Relaxed structures from a DFT study of these cases:
- a Si dangling bond (backed by three Si) with added SH near the interface of nitrided SiO2 on Si(001)
- a Si dangling bond (backed by three Si) near the interface of nitrided SiO2 on Si(001)

They can include metastable forms and reference structures, such as a clean host or a free molecule. Learned potentials proposed many of the starting structures, and made any amorphous part.

A periodic cell (H5N9O79SSi169), relaxed in HSE06:
263
Lattice="12.1738 0 0 0 12.1738 0 0.1774 0.0424 29.7856" pbc="T T T"
O 0.735 5.75 0.16
O 4.878 9.832 0.189
O 7.216 2.589 0.34
Si 10.704 11.729 0.344
Si 1.616 0.293 0.378
Si 8.764 3.045 0.58
Si 4.019 5.374 0.579
Si 10.767 7.88 0.616
Si 6.37 10.361 0.629
Si 5.781 1.912 0.684
O 1.281 3.398 0.668
Si 3.427 9.273 0.729
Si 8.495 6.99 0.753
Si 0.068 6.335 1.578
Si 9.793 1.256 1.752
Si 1.409 2.199 1.772
Si 10.942 9.879 1.82
Si 4.853 3.659 1.922
Si 8.61 4.959 1.908
Si 3.751 7.287 1.891
Si 7.349 8.639 1.921
Si 6.101 0.033 2.017
Si 2.421 10.931 1.969
Si 11.64 1.835 3.12
Si 10.557 5.438 3.106
Si 1.834 6.754 3.138
Si 8.025 0.611 3.229
Si 6.735 4.319 3.213
Si 3.078 2.964 3.268
Si 5.553 7.914 3.254
Si 9.166 9.284 3.256
Si 0.597 10.299 3.253
Si 4.235 11.638 3.31
Si 0.033 0.018 4.541
Si 7.375 2.469 4.542
Si 11.053 3.644 4.534
Si 2.426 4.88 4.495
Si 9.853 7.325 4.453
Si 6.143 6.102 4.611
Si 1.247 8.504 4.597
Si 4.892 9.756 4.577
Si 3.696 1.239 4.702
Si 8.574 11.023 4.67
Si 9.203 3.075 5.896
Si 0.659 4.271 5.92
Si 4.265 5.484 5.887
Si 8.023 6.719 5.873
Si 11.597 7.914 5.926
Si 3.082 9.131 5.935
Si 6.718 10.374 5.945
Si 1.831 0.614 5.963
Si 5.571 1.855 5.956
Si 10.426 11.606 5.968
Si 6.135 0.017 7.311
Si 9.799 1.264 7.288
Si 1.255 2.463 7.298
Si 4.909 3.686 7.278
Si 8.594 4.903 7.263
Si 12.213 6.094 7.279
Si 3.687 7.297 7.28
Si 7.37 8.528 7.257
Si 11.013 9.746 7.291
Si 2.465 10.952 7.295
Si 7.978 0.624 8.637
Si 3.088 3.064 8.646
Si 6.744 4.31 8.62
Si 10.399 5.508 8.645
Si 1.865 6.698 8.644
Si 5.534 7.91 8.618
Si 9.177 9.142 8.638
Si 4.295 11.574 8.642
Si 11.61 1.865 8.658
Si 0.659 10.332 8.662
Si 3.679 1.226 9.986
Si 7.358 2.464 9.956
Si 11.019 3.7 10.002
Si 2.5 4.895 10.022
Si 6.144 6.117 10.018
Si 9.778 7.324 10.017
Si 1.252 8.501 10.026
Si 4.897 9.73 9.985
Si 8.571 10.964 9.992
Si 12.22 12.183 9.98
Si 5.523 1.848 11.293
Si 9.178 3.093 11.315
Si 6.729 10.343 11.325
Si 10.406 11.569 11.336
Si 1.863 0.596 11.352
Si 0.671 4.285 11.37
Si 4.321 5.535 11.399
Si 7.963 6.712 11.395
Si 11.593 7.92 11.394
Si 3.078 9.109 11.375
Si 9.807 1.262 12.619
Si 6.077 12.179 12.627
Si 1.298 2.439 12.691
Si 4.984 3.671 12.672
Si 8.576 4.864 12.744
Si 12.211 6.088 12.75
Si 7.333 8.548 12.733
Si 10.989 9.766 12.741
Si 2.409 10.919 12.72
Si 3.703 7.348 12.818
Si 7.933 0.673 13.875
Si 11.632 1.814 14.01
Si 3.175 3.051 13.989
Si 4.258 11.523 14
Si 6.764 4.242 14.118
Si 10.408 5.414 14.117
Si 1.822 6.727 14.14
Si 9.158 9.172 14.079
Si 5.562 7.97 14.181
Si 0.603 10.341 14.169
Si 3.726 1.195 15.309
Si 8.536 11.121 15.284
Si 7.378 2.366 15.41
Si 2.523 4.832 15.356
Si 9.784 7.289 15.367
Si 12.169 0.045 15.48
Si 11.042 3.559 15.467
Si 6.166 6.052 15.485
Si 4.955 9.867 15.53
Si 1.176 8.523 15.587
Si 5.69 1.208 16.595
Si 1.84 0.896 16.686
Si 9.376 2.401 16.662
Si 0.879 3.851 16.69
Si 4.173 5.822 16.708
Si 7.93 6.98 16.721
Si 6.632 11.191 16.654
Si 10.117 12.17 16.67
Si 3.186 8.889 16.795
Si 11.37 8.086 16.871
H 10.778 9.454 16.917
O 3.701 7.356 16.996
O 7.239 8.488 17.014
O 1.381 2.381 17.235
O 2.262 12.103 17.933
O 0.729 4.856 17.961
O 9.095 3.206 18.108
O 4.25 5.189 18.207
N 9.979 11.352 18.229
N 7.203 10.817 18.328
N 3.017 9.48 18.439
O 0.412 10.417 18.392
S 4.858 1.688 18.498
Si 7.052 9.115 18.514
Si 1.949 10.778 18.8
Si 8.429 6.704 19.018
O 5.583 8.766 19.045
Si 8.492 11.679 19.073
Si 11.199 7.469 19.227
Si 11.197 10.565 19.203
O 8.212 1.112 19.28
H 5.891 1.323 19.266
O 8.155 8.299 19.396
Si 8.45 2.713 19.509
Si 0.863 5.23 19.524
O 7.158 5.882 19.559
Si 4.082 8.748 19.61
Si 3.837 5.598 19.723
N 9.966 6.21 19.674
O 0.446 6.799 19.682
O 6.995 3.333 19.896
O 3.745 7.199 19.944
N 10.956 9.011 20.048
O 2.364 4.998 20.062
O 11.913 4.368 20.305
O 1.985 11.059 20.39
O 11.348 11.691 20.38
Si 6.579 4.759 20.548
O 8.768 11.17 20.591
Si 10.396 4.811 20.712
O 4.977 4.923 20.662
N 9.447 3.301 20.806
O 4.035 9.623 20.978
Si 10.095 11.677 21.408
Si 2.91 10.592 21.63
Si 10.721 9.015 21.783
O 7.356 5.013 21.948
O 9.852 0.901 22.079
Si 9.337 2.399 22.315
O 10.506 5.341 22.258
O 9.415 8.195 22.255
O 3.478 11.944 22.303
O 10.469 10.498 22.415
O 12.025 8.483 22.582
O 2.136 9.734 22.746
O 7.869 2.228 23.025
O 5.843 0.53 23.067
O 10.397 3.006 23.354
Si 7.055 5.651 23.4
Si 10.997 4.487 23.55
O 5.459 5.53 23.472
Si 4.312 0.32 23.558
O 0.429 4.446 23.634
O 7.439 7.213 23.568
Si 0.927 9.127 23.607
Si 8.741 8.174 23.736
Si 6.989 1.235 23.976
O 2.906 5.253 24.008
O 3.847 1.763 24.164
O 8.377 9.652 24.319
O 7.793 4.775 24.545
O 7.903 0.071 24.572
Si 4.381 5.435 24.638
O 1.401 7.936 24.589
O 0.351 10.293 24.554
Si 1.586 4.658 24.727
H 9.674 7.55 24.667
O 4.187 11.395 24.74
O 10.366 5.033 24.928
O 10.271 11.447 25.094
O 6.184 1.966 25.218
Si 8.717 10.998 25.166
Si 4.627 2.461 25.434
O 4.664 4.081 25.481
O 4.536 6.789 25.505
O 1.894 3.316 25.563
Si 8.969 4.637 25.654
Si 11.646 10.915 25.741
O 1.124 5.679 25.866
O 5.362 9.392 25.91
Si 0.889 7.246 25.959
O 11.492 7.423 26.245
Si 4.368 10.661 26.151
O 9.051 3.146 26.276
Si 5.261 7.865 26.476
O 0.329 12.046 26.503
O 2.987 10.019 26.718
O 8.354 10.779 26.723
O 6.729 7.364 26.84
N 3.782 2.058 26.905
O 8.695 5.649 26.859
O 11.25 9.864 26.893
Si 2.294 2.937 27.086
O 1.678 7.821 27.228
O 9.208 8.187 27.261
Si 10.804 8.393 27.332
O 4.847 11.761 27.256
O 10.802 1.509 27.497
Si 8.142 7.005 27.507
Si 9.396 2.275 27.606
O 1.161 2.009 27.72
Si 2.862 8.756 27.733
Si 12.239 0.847 27.77
H 7.273 1.353 27.812
O 4.276 7.952 27.759
N 8.237 1.056 27.874
Si 4.211 0.859 28.058
O 2.331 4.232 28.081
Si 8.446 11.557 28.14
O 11.325 8.096 28.816
O 9.531 3.314 28.858
O 9.87 11.34 28.906
O 2.952 0.436 28.988
O 5.347 1.488 29.023
O 7.952 6.784 29.081
O 7.312 10.859 29.057
H 5.097 5.62 29.202
O 2.573 9.198 29.245
N 0.214 0.118 29.356
Si 2.08 4.686 29.633
